{"formula": "PtZn2", "sg": "Cmcm", "xc": "r²SCAN", "shear modulus [GPa]": 57.7, "Young's modulus [GPa]": 154, "Poisson ratio": 0.34, "density [g/cm³]": 12.8, "hydrostatic bulk modulus [GPa]": 156, "universal anisotropy index": 0.85}